{"formula": "Pt3Cu4Al", "sg": "R3m", "case": "Mn substituting for Cu (site 4 of 4), 6.25% Mn", "xc": "DFT (PBEsol)", "unit-cell parameter a [Å]": 2.716, "unit-cell parameter c [Å]": 50.32, "average nearest-neighbor distance at the 12-coordinate dopant site [Å]": 2.643, "ΔV/V (per-atom volumes) [%]": 0.479}